Computed values

## SnMo3 (space group P4/mmm), using the Ta3Sn cell parameters
DFT-PBEsol results
average nearest-neighbor distance: 2.887 angstrom
average distance from the Mo site to its 12 nearest neighbors: 2.969 angstrom

## Sn2Ir2Mg (space group P-3m1), (11-20) plane strained biaxially by +0.75%
DFT-HSE06 results
density of states N(E) averaged over approximately E_F ± 0.2 eV: 0.316 states/eV per atom
E_strained − E_unstrained: 1.744 meV per atom
average of the two in-plane principal stresses (tension taken as positive): 1.908 GPa